* cubic LiBa4Ir3N6 in Im-3m, no. 229: r2SCAN meta-GGA bulk modulus 60 GPa
* trigonal KAu11Ga20 in P-3m1, no. 164: r2SCAN+rVV10 bulk modulus 73 GPa
* orthorhombic LiIn2Al3S8 in Imm2, no. 44: r2SCAN+rVV10 bulk modulus 76 GPa
* tetragonal Sr2GeMoO6 in P4/mmm, no. 123: r2SCAN+rVV10 bulk modulus 188 GPa